DFT results

Q: What does PBE give for ThRuAl2 (Cmcm)?
A: The density ρ is 8.15 g/cm3, the energy above the convex hull of competing phases is 34 meV/atom, the cohesive energy is 5.57 eV per atom and the density of states at the Fermi energy is 0.54 per eV per atom.

Q: What does PBE give for LiUCoIr5 (P4/mmm)?
A: The density ρ is 18.00 g/cm3, the energy above the convex hull of competing phases is 67 meV/atom, the cohesive energy is 6.52 eV per atom and the density of states at the Fermi energy is 0.93 per eV per atom.

Task: estimate the r²SCAN result for PaOF3 (C2/c).
Answer: density ρ 6.77 g/cm3, energy above the convex hull of competing phases 9 meV/atom and cohesive energy 6.34 eV per atom

Task: estimate the r²SCAN result for YNi4B4 (P4_2/n).
Answer: density ρ 6.53 g/cm3, cohesive energy 5.72 eV per atom and density of states at the Fermi energy 0.398 per eV per atom